a Si dangling bond (backed by three O) near the interface of SiO2 on Si(111) (model 2), 1.2 Å into the amorphous SiO2 from interface 1, Fermi level at the VBM of Si, against H2 molecules by HSE (remark: one site in one model; not checked against measurements) → formation energy from the H-passivated site (charge +1) 1.68 eV, formation energy from the H-passivated site (charge 0) 1.96 eV
a C dangling bond (backed by three Si) near the interface of SiO2 on the polar faces of 4H-SiC, 0.9 Å into the 4H-SiC from interface 2, the C face, (000-1), of 4H-SiC against SiO2, Fermi level at the VBM of 4H-SiC, against H2 molecules by HSE (remark: one site in one model; not checked against measurements) → formation energy from the H-passivated site (charge +1) 2.30 eV, formation energy from the H-passivated site (charge 0) 2.16 eV, formation energy from the H-passivated site (charge -1) 4.03 eV